Pb5SnSe6 (P-3m1, #164) by r2SCAN+rVV10 (remark: doubtful: it includes the strain energy of another functional's geometry) => ΔE_f -0.7 eV atom⁻¹
Bi2Ge2O7 (C2/m), at 12 GPa by HLE16 => calculated direct gap E_g,dir 3.219 eV